Within Stillinger-Weber (force field), Cd2Hg2SeTe3 in R3m, no. 160 is found to have a bulk modulus B of 45 GPa.
Cd5HgS3Te2Se in Pm was studied in PET-OMAD-S+D3(BJ) (machine-learned potential), where its bulk modulus B equals 54 GPa.
LaTi3Si4 (lanthanum titanium silicide) in Pm, no. 6 was studied in PET-OMAD-S (machine-learned potential), where its bulk modulus B equals 100 GPa.
GaAl2N3 (gallium aluminum nitride) in Cmc2_1, no. 36 was studied in r2SCAN, where its bulk modulus B equals 206 GPa.